{"formula": "RuNiCu", "sg": "#44", "xc": "r²SCAN", "longest Ni–neighbour distance in the first coordination sphere [Å]": 2.624}
{"formula": "Nb₂Ni₂Zn₃", "sg": "#12", "case": "+2% uniaxial strain along [010]", "xc": "r²SCAN", "longest Ni–neighbour distance in the first coordination sphere [Å]": 2.784, "mean lateral strain ε_lat [%]": -0.736}
{"formula": "HfCoNiSi2", "sg": "Cccm", "case": "-1.2% biaxial strain in the (001) plane", "xc": "r²SCAN", "longest Ni–neighbour distance in the first coordination sphere [Å]": 2.232, "(001) out-of-plane strain [%]": 0.877}
{"formula": "NbNi", "sg": "Pmma", "case": "-1.2% uniaxial strain along [001]", "xc": "r²SCAN", "longest Ni–neighbour distance in the first coordination sphere [Å]": 2.827, "mean lateral strain ε_lat [%]": 0.436}
{"formula": "La₁₈Ir₃CoNi₂", "sg": "#2", "xc": "r²SCAN", "longest Ni–neighbour distance in the first coordination sphere [Å]": 2.845}
{"formula": "MnNiV₂O₇", "sg": "#5", "case": "-4.5% uniaxial strain along [001]", "xc": "r²SCAN", "remark": "not the ground state", "longest Ni–neighbour distance in the first coordination sphere [Å]": 2.058, "mean lateral strain ε_lat [%]": 2.095}
{"formula": "PtNiSi₂", "sg": "#6", "case": "+1.6% biaxial strain in the (001) plane", "xc": "r²SCAN", "longest Ni–neighbour distance in the first coordination sphere [Å]": 2.825, "(001) out-of-plane strain [%]": -1.511}
{"formula": "NiRh₇Pd₂", "sg": "#5", "case": "+0.8% biaxial strain in the (001) plane", "xc": "PBEsol", "longest Ni–neighbour distance in the first coordination sphere [Å]": 2.683, "(001) out-of-plane strain [%]": -0.509}
{"formula": "AlNi", "sg": "#12", "case": "+3% biaxial strain in the (001) plane", "xc": "r²SCAN", "longest Ni–neighbour distance in the first coordination sphere [Å]": 2.859, "(001) out-of-plane strain [%]": -1.746}
{"formula": "HfTiPt₃Ni₃", "sg": "#69", "xc": "r²SCAN", "longest Ni–neighbour distance in the first coordination sphere [Å]": 2.763}
{"formula": "Fe7Ni3", "sg": "C2/m", "case": "-1% uniaxial strain along [001]", "xc": "PBEsol", "longest Ni–neighbour distance in the first coordination sphere [Å]": 2.509, "mean lateral strain ε_lat [%]": 0.220}
{"formula": "FeCoPd4Ni10", "sg": "C2/m", "case": "-0.5% uniaxial strain along [010]", "xc": "PBEsol", "longest Ni–neighbour distance in the first coordination sphere [Å]": 2.614, "mean lateral strain ε_lat [%]": 0.176}
{"formula": "Nb₆Cr₅Ni", "sg": "#71", "case": "-1.2% uniaxial strain along [001]", "xc": "r²SCAN", "longest Ni–neighbour distance in the first coordination sphere [Å]": 2.708, "mean lateral strain ε_lat [%]": 0.488}
{"formula": "Co₅Ni₃", "sg": "#65", "case": "+2.25% uniaxial strain along [100]", "xc": "r²SCAN", "longest Ni–neighbour distance in the first coordination sphere [Å]": 2.512, "mean lateral strain ε_lat [%]": -0.930}
{"formula": "Fe₅Ni₆Al", "sg": "#71", "case": "-0.75% uniaxial strain along [001]", "xc": "PBEsol", "longest Ni–neighbour distance in the first coordination sphere [Å]": 2.534, "mean lateral strain ε_lat [%]": 0.288}
{"formula": "Ru3Ni2Al5", "sg": "P2/m", "case": "-0.75% biaxial strain in the (001) plane", "xc": "r²SCAN", "longest Ni–neighbour distance in the first coordination sphere [Å]": 3.000, "(001) out-of-plane strain [%]": 0.553}